Computed values

With rev-vdW-DF2, we obtain for the reaction Rh(acac)(CO)2* → Rh(CH3C(O)CHC(CH2)O)(CO)2* + H* on Rh(111) (acac: acetylacetonate) a carbon-hydrogen distance in the activated complex (bond being broken) of 1.41 Å, a magnitude of the imaginary frequency at the transition state in the rigid-slab approximation of 709 cm-1, a net Bader charge on the adsorbate in the activated complex of -0.38 e and an E_ZPE(TS) − E_ZPE(IS) of -0.14 eV.

Calculations on cyclo[CCCH₂CH₂CCHCH₂CH]* → cyclo[CCCH₂CH₂CCCH₂CH]* + H* on Ir(111) with rev-vdW-DF2 yield a carbon-hydrogen distance in the activated complex (bond being broken) of 1.39 Å, a magnitude of the imaginary frequency at the transition state in the rigid-slab approximation of 592 cm-1, a net Bader charge on the adsorbate in the activated complex of -0.50 e and an E_ZPE(TS) − E_ZPE(IS) of -0.12 eV.